Calculations on Te_Se in hexagonal Zr2Se (P6_3/mmc) (substitution level 1/8) with LDA yield a DOS within ~0.4 eV of EF of 0.626 states/eV per atom.
With MN15-L, we obtain for a neutral Xe interstitial in Ti3TaC2 (R-3m) (24-atom cell) a DOS within ~0.4 eV of EF of 0.541 states/eV per atom.
With optB88-vdW, we obtain for Sc3SbSe2 (C2/c) a DOS within ~0.4 eV of EF of 0.593 states/eV per atom.
With LDA, we obtain for B_i[0] in trigonal TaTi2C2Si (P-3m1) (simulation box of 48 atoms) a DOS within ~0.4 eV of EF of 0.324 states/eV per atom.
With GAM, we obtain for O_i[0] in cubic BaW4O12 (Im-3m) (simulation box of 34 atoms) a DOS within ~0.4 eV of EF of 0.373 states/eV per atom.
With BLYP, we obtain for rhombohedral Mg3Rh3In (R-3m) a DOS within ~0.4 eV of EF of 0.293 states/eV per atom.
Calculations on Co_Ru in tetragonal RuRh2Pd (P4/mmm) (substitution level 1/8) with r2SCAN yield a DOS within ~0.4 eV of EF of 1.133 states/eV per atom, a spin polarisation in the vicinity of the Fermi level of -1.30 % and a maximum local spin moment of 2.101 μB.
With r2SCAN, we obtain for In substituting for Zn in HfTiZn2 (Fm-3m) (1 in 16) a DOS within ~0.4 eV of EF of 0.554 states/eV per atom.